Task: estimate the HSE06-D3(BJ)//r2SCAN+rVV10 result for the reaction B2H6(g) → BH3* + BH3(g) (dissociative adsorption) at the two atoms of one dimer (bare Si and bare Si) on otherwise Br-covered Si(001)-2×1 (2.36 nm² cell) (remark: not checked against measurements).
Answer: binding energy before reaction (negative if bound) -0.53 eV and energy of the separated products relative to the separated reactants -0.09 eV

Task: estimate the RPBE//r2SCAN+rVV10 result for the reaction O-Zr(C5H5)(NMe2)2* + H → O-Zr(C5H5)(NMe2)* + HNMe2 (ligand's removal by a hydrogen atom; following O-H* + ZrCp(NMe2)3 → O-Zr(C5H5)(NMe2)2* + HNMe2; the grafted Zr is bonded to one O of the surface) on α-cristobalite SiO2(101) surface with a single-silanol density of 4.9 nm⁻² (surface cell area 1.63 nm²) (remark: not checked against measurements; the surface has already gained unpaired spins).
Answer: binding energy before reaction (negative if bound) -0.31 eV